DFT results

- Sb_2 supported on Si(100)(2×1)-H, two H per dimer (one on each dimer atom), unreacted with the surface: HSE06+D3(BJ)//r²SCAN+rVV10 (remark: the same calculation in r2SCAN+rVV10 missed its lab check; rests on an intact structure that is metastable against reacting with the surface) flat-lying to heaped or upright conversion energy -0.05 eV